Calculated properties

Calculations on a Cl atom (in Cl3MoO; bonded to Mo, and to Cu of the surface; one of 2 alike) of the adsorbed product of the step MoOCl4 → MoOCl3* + Cl* on pristine Cu(111) (coverage = 1.14/nm2) with PBEsol ΔSCF on r2SCAN+rVV10 geometries (remark: its lab check passed, but had no case like this; may be in another magnetic state; the product may have lower forms) yield a Cl 2p3/2 binding energy (referenced to the Fermi level, calibrated to one measured line) of 198.36 eV.

With PBEsol ΔSCF on r2SCAN+rVV10 geometries, we obtain for a Cl atom (bonded to W, and to Al of the surface; one of 4 alike) of intact adsorbed WCl5 on bare NiAl(110) (coverage 1.08 per nm²) (remark: its lab check passed, but had no case like this) a Cl 2p3/2 binding energy (referenced to the Fermi level, calibrated to one measured line) of 198.65 eV.

Calculations on a Cl atom (in ClSi; bonded to Si) of reacted SiCl2 (split into ClSi (on Ru) and Cl (on Ru)) on pristine Ru(0001) (coverage = 0.99/nm2) with RPBE ΔSCF on r2SCAN+rVV10 geometries (remark: its lab check passed, but had no case like this; other products may be lower) yield a Cl 2p3/2 binding energy (referenced to the Fermi level, calibrated to one measured line) of 198.90 eV.

Calculations on a Cl atom (bonded to Al, and to Al of the surface) of intact adsorbed AlMe2Cl on bare amorphous Al2O3 (coverage 0.90 per nm²) with HSE06 ΔSCF on r2SCAN+rVV10 geometries (remark: its lab check passed, but had no case like this; one small patch, and a learned potential made the glass; at best metastable, as a reacted form is lower) yield a Cl 2p3/2 binding energy (referenced to the vacuum level of the adsorbate-free surface, calibrated to one measured line) of 205.44 eV.